formula	symmetry	system	observed	theory	remark	result
ordered Hf₀.₂₅Zr₀.₇₅C	Pm-3m	-	-	PBEsol	-	density of states within about 0.4 eV of the Fermi level 0.159 states/eV per atom; energy of mixing from ZrC and HfC in the Fm-3m structure 3.335 meV/atom
SrSbBr	Fdd2	-	-	SevenNet-0 (machine-learned potential)	-	volume 36.2 Å³/atom
ordered Hf₀.₁₂₅Ti₀.₈₇₅Si	Pm	neutral V_Ti (site 6 of 7), 32 atoms per supercell, pure elements as reference	-	MACE-MPA-0 (machine-learned potential)	-	defect formation energy 3.15 eV
Sn₄Cu₃Au	P-3m1	Ge_Sn (next to 3 Au and 3 Cu), doped with 25% germanium	-	PBEsol	-	density of states within about 0.4 eV of the Fermi level 0.333 states/eV per atom
MoTiS₄	P-6m2	-	-	PBE+D3(BJ)	doubtful	density of states within about 0.4 eV of the Fermi level 0.212 states/eV per atom
cubic ZrC (001) surface	-	7.1 Å thin film	ZrC (Fm-3m): mean surface energy = 0.9 J/m²	PBEsol	doubtful: it includes the strain energy of another functional's geometry	surface energy 1.85 J/m2
Mo2SSe3	P3m1	Br substituting for Se (site 2 of 3), 1 in 12	-	rev-vdW-DF2	-	substitution energy 0.99 eV
Al₂NiCo (110) surface	P4/mmm	6.1 Å thin film	-	LDA	-	work function 4.91 eV
Zr₂CSn MAX phase (11-20) surface	P6₃/mmc	6.7 Å thin film	-	PBE	-	computed band gap 0.00 eV
ordered Hf₀.₅Zr₀.₅C (100) surface	P4/nmm	4.9 Å thin film	-	PBE	-	computed band gap 0.00 eV
ordered Hf₀.₅Zr₀.₅S₂	P2/m	freestanding sheet, thickness of 2 layers	-	HSEsol	-	computed band gap 1.74 eV
Al₂GaN₃	P3m1	neutral Liᵢ, calculated in a cell of 24 atoms	-	PBE+D3(BJ)	doubtful	net spin moment of the cell 0.249 μB; largest spin moment on one atom 0.006 μB
Hf2N2ClBr	R3m	-	-	LDA	without LO-TO splitting	top optical phonon 645 cm-1
BiAgS	Pnma	-	-	PBE	-	lattice constant a 12.48 Å; lattice constant b 4.397 Å; lattice constant c 6.401 Å
CsRb3H4	Pm-3m	neutral H interstitial, 32-atom cell	-	PBEsol	-	largest shift of a host atom 0.426 Å
AlRhRuTi	P4mm	-	-	r2SCAN	-	computed band gap 0.00 eV
Li₂H₂SeO₅	P2₁	Hg_Li (site 1 of 2), doped with 12.5% mercury	-	PBEsol	-	mean distance from the doped site to its 4 nearest neighbours 2.581 Å; change in volume per atom 2.219 %
FeMoP (100) surface	Pnma	8.8 Å thin film	-	PBEsol	doubtful	computed band gap 0.00 eV
Ni (111) surface	Fm-3m	4.0 Å thin film	Ni (fcc, Fm-3m): mean surface energy = 2.27 J/m² (value for 0 K)	PBE	doubtful: it includes the strain energy of another functional's geometry	surface energy 1.88 J/m2
IrPtSi2	P21/m	-	-	optB86b-vdW	doubtful: it includes the strain energy of another functional's geometry	energy of formation -0.71 eV/atom
La₄Sb₃	I-43d	neutral Laᵢ, supercell of 28 atoms, under lanthanum-rich conditions	-	PBE+D4	doubtful: it includes the strain energy of another functional's geometry	defect formation energy 2.54 eV
HfZrO4	P-4m2	neutral O vacancy (next to 2 Zr), 24-atom cell, from the pure elements	-	LDA	doubtful: it includes the strain energy of another functional's geometry	defect formation energy 6.64 eV
rock-salt InN (001) surface	-	9.3 Å thin film	-	PBEsol	doubtful	work function 4.28 eV
GeSiN2O	Cc	(010) surface, 8.6 Å film	-	HSE06@PBE	-	electron affinity 3.87 eV